DFT results

With DFT (PBEsol), we obtain for a dilute Zr solute in θ-TaN (P-6m2) a solution energy of Zr on the Ta site of -1.82 eV, a solution energy of Zr on the Ta site at saturation of 1.02 eV and a misfit volume of substitutional zirconium on the tantalum sublattice of 2.6 Å³.